First-principles data

## rock-salt NaCl
GW (G₀W₀@PBE) results
calculated bandgap: 8.04 eV
lab value: band gap = 9.1 eV

## NiCoO₂ (R-3m)
LAK results
remark: doubtful
N(E) within ~0.2 eV of E_F: 0.194 states/eV per atom
average Fermi velocity: 4.276 10⁵ m/s

## W₂SeTe₃, two-dimensional crystal, +0.75% in-plane uniaxial strain perpendicular to the shortest lattice vector
PET-OMat-S (machine-learned potential) results
lowest optical-branch frequency at the BZ center (negative for an imaginary mode): 71.29 cm-1

## PdFe5 (P-6m2)
LDA (VWN) results
magnetization M: 0.49 μB per atom